crystal  symmetry  case  functional  result  experimental value
Ga₄Bi₃Sb  I4mm  substitutional S on the Bi site (SBi) (site 2 of 2), 1 out of 12  GGA-PBE  substitutional energy -0.71 eV  -
AgGaSeS  I2₁2₁2₁  -  GGA-PBEsol  ω_max(Γ) of the simulation cell 332.5 cm⁻¹; formation energy referenced to the I-42d phases of AgGaS₂ and AgGaSe₂ 4.884 meV/atom  -
SbBr₃  R-3  -  r²SCAN+D3(BJ)  lattice parameter a 7.174 angstrom; lattice parameter c 19.16 angstrom; crystal density 4.218 g/cm³; ⟨d_NN⟩ 2.621 angstrom; mean spacing of neighbouring layers 6.385 angstrom  SbBr3 (phase not stated): density = 4.35 g/cm³ (298 K)
TaPtAl2  Pmc21  -  GGA-PBEsol  lattice parameter a 4.531 angstrom; unit cell dimension b 5.671 angstrom; lattice parameter c 4.870 angstrom; crystal density 11.41 g/cm³; ⟨d_NN⟩ 2.715 angstrom; minimum nearest-neighbour distance 2.690 angstrom  -